Task: estimate the PBEsol result for cubic Sr4Zn (Pm-3m) (using the Sr4Ag cell parameters).
Answer: orientationally averaged unscreened plasma frequency 2.338 eV and direction-averaged resistivity scaling figure of merit (ρ_0λ) 21.36 10⁻¹⁶ Ω m²

Q: What does PBEsol+DMFT give for cubic Mn2CoSn (F-43m)?
A: The largest screened d-shell local moment in the paramagnetic phase is 3.559 μ_B and the maximum instantaneous local moment of a d shell is 3.708 μ_B.

Q: What does r2SCAN give for rhombohedral MgCd3S2Se2 (R3m) (remark: without LO-TO splitting)?
A: The highest phonon wavenumber at q = 0 (without LO–TO splitting) is 361 cm-1.

Q: What does LAK give for tetragonal Hf2RhAu3 (P4mm) ([110] axis strained uniaxially by +1%)?
A: The electronic density of states near the Fermi level (within about 0.2 eV) is 0.405 states/eV per atom.

Task: estimate the N12 result for tetragonal MgZnSi2Sb4 (I-4).
Answer: calculated VBM–CBM gap 0.60 eV

Task: estimate the PBEsol result for cubic HfNiCuIn (F-43m) (biaxially strained by -3% in the (001) plane).
Answer: V/N 15.0 Å³/atom

Q: What does LDA give for trigonal Zn2Hg2Se3Te (P3m1) (using the Cd2Hg2Se3Te cell parameters)?
A: The calculated VBM–CBM gap is 0.00 eV.

Q: What does r2SCAN give for TiTe2 (Fd-3m)?
A: The ΔE_f is -0.80 eV/atom.
Experimentally, TiTe2 (P-3m1) has a formation enthalpy of -50.9 kcal/mol.

Q: What does PBEsol give for monoclinic CaMg3C6 (Pm)?
A: The direction-averaged hole mass m_h (harmonic mean) is 1.433 m_e, the shear modulus (VRH average) is 29.50 GPa, the Hill Young's modulus E_H is 79.24 GPa, the highest Γ-point phonon frequency of the simulation cell is 1756 cm-1, the ΔH_mix relative to Mg2C3 (Pnnm) and Ca2C3 (Pnnm) is 18.4 meV per atom and the isotropic Poisson ratio (VRH) is 0.343.

Q: What does r2SCAN give for YPd2AlGa2 (P-3m1) (on the lattice of YPd2ZnGa2)?
A: The electronic density of states near the Fermi level (within about 0.2 eV) is 0.447 states/eV per atom, the orientationally averaged unscreened plasma frequency is 5.556 eV, the intraband plasma frequency ω_p (E ∥ ab) is 5.916 eV, the Drude ħω_p (c-axis component) is 4.753 eV, the direction-averaged resistivity scaling figure of merit (ρ_0λ) is 11.11 10⁻¹⁶ Ω m² and the basal-plane ρλ is 9.938 10⁻¹⁶ Ω m².

Task: estimate the GFN1-xTB (tight binding) result for monoclinic AlIn3NP3 (Cm).
Answer: V/N 22.5 Å³/atom

Q: What does MS-PBEl give for Pb3Si5 (R3m)?
A: The ΔE_f is 0.46 eV/atom.

Task: estimate the r2SCAN result for BaRh3Sn2 (P6/mmm).
Answer: calculated VBM–CBM gap 0.00 eV

Q: What does PBEsol give for orthorhombic AuS2Br (C2221) (remark: doubtful: it includes the strain energy of another functional's geometry)?
A: The ΔE_f is -0.13 eV/atom.

Q: What does PBEsol+U give for monoclinic AuBiO2 (C2/m)?
A: The calculated VBM–CBM gap is 1.12 eV.

Task: estimate the HSE06 result for trigonal Si6GeC5 (P31m) (+4.5% shear deformation between [1-100] and [0001]).
Answer: calculated VBM–CBM gap 2.16 eV